Calculated properties

| crystal | system | theory | remark | result |
|---|---|---|---|---|
| a-SiO₂ with an OH site density of 4.1 sites/nm² | reaction O-[C4H12NSi]* + HfCpCl3 → O-Hf(C5H5)Cl2* + [C4H12NSi]Cl (HfCpCl3 = trichloro(cyclopentadienyl)hafnium) at a full inhibitor layer of bis(dimethylamino)dimethylsilane (bound by SiMe2(NMe2)2 + H* → SiC4H12N* + C2H7N; 2.1 per nm²), less one molecule per cell,, A = 1.45 nm², P = 10 Pa | transition-state theory on rev-vdW-DF2//r2SCAN+rVV10 | not checked against measurements; one patch of a glass that a learned potential made; the reference layer relaxed to a lower form; the slab has a lower form; with estimated vibrations | log10 of net reaction events per site per second at 150 °C, disregarding competing reactions -15.4; log10 of net reaction events per site per second at 250 °C, disregarding competing reactions -12.7; log10 of net reaction events per site per second at 350 °C, disregarding competing reactions -10.9 |
| amorphous InGaZnO₄ | O atom (neighbours Ga at 1.85 Å (which has 4 O), Ga at 1.89 Å (4 O), Zn at 1.93 Å (4 O); 3.27 Å from the defect) at an O vacancy (charge +2; the missing O was bonded to 2 In and 1 Zn; nearest metals In at 2.2 Å, Ga at 2.4 Å, Zn at 2.7 Å, Ga at 3.0 Å and In at 3.0 Å) | r2SCAN | not checked against measurements; a learned potential made the glass; without the cell's charged background, about 0.2 eV higher per unit of positive charge; with the core hole its sign may differ | O 1s XPS binding energy shift (initial-state approximation) referenced to the mean of all O sites in the defect-free film -0.03 eV; O 1s binding energy shift without final-state effects, relative to the same atom in the absence of the defect -0.61 eV |
| CH₃CH(CH₃)N on the Al-terminated (001) surface of θ-phase CuAl₂ | - | rev-vdW-DF2 | this method missed its lab check | energy of formation from CH₄(g), NH₃(g) and H₂(g) 0.54 eV |
| amorphous oxide of In and Zn in the atomic ratio 1:5 | O atom (bonded to 1 In and 3 Zn; 2.80 Å from the defect) at an O vacancy holding one H (charge +1; as H on metal; the missing O was bonded to 4 Zn; nearest metals Zn at 1.8 Å, Zn at 1.8 Å, Zn at 2.4 Å, Zn at 2.9 Å and Zn at 3.1 Å) | HSE06 on r2SCAN geometries | such values missed their lab check; a learned potential made the glass; the sign means little, as η is near 1 | ¹⁷O quadrupole coupling C_Q (eQV_zz/h) 1.20 MHz |